{"formula": "amorphous InGaZnO4 generated with a cooling rate of 3 K/ps", "case": "O atom (bonded to 1 In, 2 Ga and 1 Zn at 1.87 to 2.30 Å), quenched sample no. 2, free of defects", "xc": "r2SCAN with semicore states", "remark": "such values missed their lab check; a learned potential made the glass", "oxygen-17 quadrupolar coupling C_Q [MHz]": -3.91}